Calculated properties

Formula & Space group & System & Method & Remark & Smallest HSE06-calculated vertical energy distance from the hole band to the next band near the VB edge [eV] \\
\hline
YInTe2 & R-3m & carriers: both & HSE & - & 1.40 \\
H2 Ra1 & Fm-3m & - & HSE & or more & 3.00 \\